Crystal	System	Functional	Remark	¹⁷⁷Hf isotropic hyperfine parameter a$_{iso}$ [MHz]	¹⁷⁷Hf dipolar HFC A$_{dip}$ (A∥ = A$_{iso}$ + 2A_dip) [MHz]
baddeleyite-type hafnium oxide	boron interstitial, charge 0, spin 1/2, about C1 symmetry, nucleus: Hf with 7 O at 2.04 to 2.23 Å, 2.97 Å from the atom with the most spin	DD-PBE0 on HSE06 geometries	hardly checked against measurements for such a metal; this charge is never the stable one; the orbital term is left out, and may be large; the isotropic part lacks core polarization	25.9	1.34